{"compound": "LiAgGe2Cl6", "space_group": "Pa-3", "method": "r2SCAN", "shear modulus G [GPa]": 8, "elastic modulus [GPa]": 20}